Computed values

Within rev-vdW-DF2, an isolated sheet of GeBi2Se2Te2 (R3m) (1-layer) (remark: doubtful) is found to have an ionisation energy of 5.4 eV.